Computed values

1. a-SiO2 slab with 4.1 surface OH per nm², tricarbonyl(trimethylenemethane)ruthenium adsorbed on a full inhibitor layer of benzotriazole (bound by benzotriazole + OH* → C6H4N3* + H2O; 2.1 per nm²), 1.45 nm² cell, gas at 10 Pa: transition-state theory on HSE06-D3(BJ)//r²SCAN+rVV10 (remark: not checked against measurements; one patch of a glass that a learned potential made; the slab has a lower form; with estimated vibrations) log10 of the fractional coverage of physisorbed or chemisorbed intact molecules in equilibrium with the gas at 250 °C, not counting reactions -6.3
2. TiN (100), bare, butyltrihydroxysilane adsorbed, 1.16 nm² cell, gas at 10 Pa: transition-state theory on optB88-vdW//r²SCAN+rVV10 (remark: not checked against measurements) log10 of the fractional coverage of physisorbed or chemisorbed intact molecules in equilibrium with the gas at 250 °C, not counting reactions -0.2
3. clean W(110), HfI4 adsorbed on a full inhibitor layer of trimethoxy(propyl)silane (bound by Si(nPr)(OMe)3 → SiC5H13O2* + CH2O* + ½ H2; 2.0 per nm²), less one molecule per cell,, 1.48 nm² cell, gas at 10 Pa: transition-state theory on rev-vdW-DF2//r²SCAN+rVV10 (remark: not checked against measurements; its electronic state is in doubt; the reference layer relaxed to a lower form; with estimated vibrations) log10 of the fractional coverage of physisorbed or chemisorbed intact molecules in equilibrium with the gas at 250 °C, not counting reactions 0.0
4. clean Ru(0001), tricarbonyl(trimethylenemethane)ruthenium adsorbed on a full inhibitor layer of pyridine (bound by pyridine → pyridine*; 2.5 per nm²), less one molecule per cell,, 1.57 nm² cell, gas at 10 Pa: transition-state theory on rev-vdW-DF2//r²SCAN+rVV10 (remark: not checked against measurements; with estimated vibrations) log10 of the fractional coverage of physisorbed or chemisorbed intact molecules in equilibrium with the gas at 250 °C, not counting reactions 0.0
5. amorphous Si3N4 with 4.3 NH2 and 4.3 NH per nm², tricarbonyl(trimethylenemethane)ruthenium adsorbed on a full inhibitor layer of benzenethiol (bound by PhSH + NH2* → C6H5S* + NH3; 3.4 per nm²), less one molecule per cell,, 1.16 nm² cell, gas at 10 Pa: transition-state theory on r²SCAN+rVV10 (remark: not checked against measurements; one patch of a glass that a learned potential made; the slab has a lower form; with estimated vibrations) log10 of the fractional coverage of physisorbed or chemisorbed intact molecules in equilibrium with the gas at 250 °C, not counting reactions -9.4
6. unpassivated a-HfO2 slab without adsorbates, MoCl5 adsorbed on a full inhibitor layer of (dimethylamino)trimethylsilane (bound by SiMe3(NMe2) → SiC3H9* + C2H6N*; 0.8 per nm²), 1.19 nm² cell, gas at 10 Pa: transition-state theory on optB88-vdW//r²SCAN+rVV10 (remark: not checked against measurements; one patch of a glass that a learned potential made; with estimated vibrations) log10 of the fractional coverage of physisorbed or chemisorbed intact molecules in equilibrium with the gas at 400 °C, not counting reactions 0.0
7. a-Al2O3 slab with 7.2 surface OH per nm², butyl(dimethylamino)dimethylsilane adsorbed, 2.22 nm² cell, gas at 10 Pa: transition-state theory on optB88-vdW//r²SCAN+rVV10 (remark: not checked against measurements; one patch of a glass that a learned potential made; the slab has a lower form) log10 of the fractional coverage of physisorbed or chemisorbed intact molecules in equilibrium with the gas at 250 °C, not counting reactions -2.9